Simulation summary

monoclinic hafnium oxide by PBE → mean interatomic distance between hafnium and its 7 nearest neighbouring atoms 2.163 angstrom
GeSiO4 [P21], neutral Ge vacancy, 24-atom cell by r2SCAN → net spin magnetisation per cell 4 Bohr magnetons, maximum atom-resolved spin moment 0.839 Bohr magnetons
intermetallic ScMnAu₄ [C2/m, #12] by MACE-MPA-0 (machine-learned potential) → Voigt–Reuss–Hill shear modulus 45.31 GPa, Hill-averaged Young's modulus 120.8 GPa, ν (Hill average) 0.334, longitudinal sound velocity v_l (polycrystalline) 3.653 km/s, transverse sound velocity v_t of the polycrystalline aggregate 1.825 km/s, Debye temperature (elastic) 232.3 K
W₂VCN₂ [Amm2, #38] by PET-OMat-S (machine-learned potential) → enthalpy of formation -0.44 eV/atom